Calculated properties

Within PBEsol (partly with r2SCAN force constants) + T-matrix and Boltzmann transport, Mg_C in 3C-SiC [#216] (zero net charge, vacancy-interstitial-type complex with magnesium off-center, concentration 1x10^20 cm^-3) (remark: the same calculation in r2SCAN missed its lab check; may not be converged in the phonon mesh; from a small supercell, whose images affect the defect strongly) is found to have a κ_lat at 300 K with boundary scattering (L = 20 nm) of 23.7 W/(m K), a κ_lat at 300 K with boundary scattering (L = 100 nm) of 42.9 W/(m K) and a κ_lat at 300 K with boundary scattering (L = 1000 nm) of 64.2 W/(m K).

Within r2SCAN + T-matrix and Boltzmann transport, Naᵢ in β-Si₃N₄ (defects of charge +1 at 1×10²⁰ cm⁻³, no scattering by free electrons or holes, mean over crystal directions) (remark: this method missed its lab check on dopants that give free carriers; the defect's scattering is probably a little low; this method makes the pure crystal's conductivity far too high; rough, as an atom is too loosely held to be harmonic) is found to have a κ_lat at 300 K with boundary scattering (L = 20 nm) of 22.1 W/(m K), a κ_lat at 300 K with boundary scattering (L = 100 nm) of 52.0 W/(m K) and a κ_lat at 300 K with boundary scattering (L = 1000 nm) of 102 W/(m K).